Crystal; Space group; System; Method; Remark; Result
Pd6Sb2P; P-62m; (10-10) surface, 6.0 Å film; optB88-vdW; -; density of electronic states g(E) within roughly 0.2 eV on either side of the Fermi level 0.400 states/eV per atom
Ti3Au4; I4/mmm; (100) surface, 8.4 Å film; r²SCAN; -; work function Φ 4.0 eV
ordered Sr0.8Ca0.2O; I4/m, no. 87; -; r²SCAN; doubtful; conduction-band effective mass 0.53 mₑ
Sc2Pd2Ge3; P21/m, no. 11; -; BEEF-vdW; -; density of electronic states g(E) within roughly 0.4 eV on either side of the Fermi level 0.476 states/eV per atom
HfTaSe3Te; P3m1, no. 156; -; rVV10; -; density of electronic states g(E) within roughly 0.4 eV on either side of the Fermi level 0.391 states/eV per atom
Zr5Te4; I4/m, no. 87; substitutional B on the Te site (B_Te), substituted fraction x = 1/12; MS1; -; density of electronic states g(E) within roughly 0.4 eV on either side of the Fermi level 0.687 states/eV per atom
HgGeSe; Pmn21, no. 31; (100) facet, 11.6 Å thick layer; GGA-PBEsol; -; electron affinity 4.4 eV
ordered GaP0.75Sb0.25; P3m1, no. 156; neutral P vacancy (V_P) (site 1 of 3), relative to the pure elements, supercell of 32 atoms; PET-OMat-S+D3(BJ) (machine-learned potential); -; formation energy 2.1 eV